Simulation summary

PBEsol + Boltzmann transport with a constant mean free path run on YNi2B2C (space group I4/mmm), r2SCAN structure (remark: the same calculation in r2SCAN missed its lab check) finished: normal Hall coefficient at 295 K (low field along a, negative for n-type conduction) = -2.60 ×10⁻¹⁰ m³/C, low-field ordinary Hall coeff. (295 K, B ∥ c, n-type negative) = -2.77 ×10⁻¹⁰ m³/C, ordinary Hall coefficient R_0 in the weak-field limit at 295 K, averaged over directions (negative for electron-like carriers) = -2.65 ×10⁻¹⁰ m³/C